{"formula": "AlZnAsS", "sg": "R3m", "xc": "DFT (LDA)", "remark": "doubtful: it includes the strain energy of another functional's geometry", "formation energy per atom [eV/atom]": -0.66}
{"formula": "Bi4Ni3CoZr4", "sg": "P-43m", "xc": "DFT-HSE06", "formation energy per atom [eV/atom]": -0.44}
{"formula": "Ti5Zr3N8", "sg": "R-3m", "xc": "r2SCAN-L", "remark": "doubtful: it includes the strain energy of another functional's geometry", "formation energy per atom [eV/atom]": -1.83}
{"formula": "Cu4Hf3Si2", "sg": "P-62m", "xc": "DFT-r2SCAN", "formation energy per atom [eV/atom]": -0.53}
{"formula": "InMgCa", "sg": "Pnma", "xc": "AM05", "formation energy per atom [eV/atom]": -0.34}
{"formula": "Al4NiYGe2", "sg": "R-3m", "xc": "SevenNet-0 (machine-learned potential)", "formation energy per atom [eV/atom]": -0.52}
{"formula": "BaTiS4", "sg": "C2/c", "xc": "PET-MAD-S 1.6+D3(BJ) (machine-learned potential)", "formation energy per atom [eV/atom]": -1.63}
{"formula": "Ti2ZrHfAs2", "sg": "Cmcm", "xc": "PET-OMAD-S (machine-learned potential)", "formation energy per atom [eV/atom]": -1.01}